Calculated properties

| formula | symmetry | case | functional | result | experiment |
|---|---|---|---|---|---|
| SrSn3O4 (10-10) surface | P-62c, no. 190 | - | r²SCAN | surface energy γ 0.41 J/m^2 | - |
| ruthenium monohydride (RuH) | Fm-3m, no. 225 | (211) surface | r²SCAN | vacuum work function 5.43 eV | - |
| In2SbP | P-4m2, no. 115 | - | r2SCAN+rVV10 | relative area of the {001} form in the equilibrium morphology 0.0 % | - |
| CuNi3O6 | Cmmm, no. 65 | double counting: following, kelvin: 600 | r2SCAN+DMFT at 600 K, paramagnetic | DMFT-calculated electronic gap of the paramagnet 0.0 eV | - |
| Cd2ZnSe2S | Imm2, no. 44 | - | HSE06 | calculated bandgap energy 1.76 eV | - |
| orthorhombic gadolinium molybdate | - | C_i defect | r²SCAN | C binding energy (one added atom) -3.67 eV; relaxation volume of one C interstitial 7.2 Å³; Δμ_tot of the cell upon incorporation of a single C atom 0.00 μB | - |
| GdTiO3 | Pnma | (100) surface | r²SCAN | VBM depth below vacuum 3.11 eV | - |
| rhombohedral bismuth telluride (0001) surface | R-3m, no. 166 | - | r2SCAN+D4 | VBM depth below vacuum 5.64 eV | Bi2Te3 (R-3m): ionisation energy 5.3 eV (photoemission threshold) |
| copper germanide (Cu3Ge) | Pm-3m, no. 221 | - | r²SCAN | atomic volume 12.4 Å³/atom | - |
| Mg16Co15Ge16As | I-42m | - | r²SCAN | bulk modulus B 88 GPa | - |
| Sr3B2S6 | C2/c | (110) surface | r²SCAN | surface energy γ 0.41 J/m^2 | - |
| Rb2Pb2O3 (100) surface | I213, no. 199 | - | r²SCAN | surface energy γ 0.41 J/m^2 | - |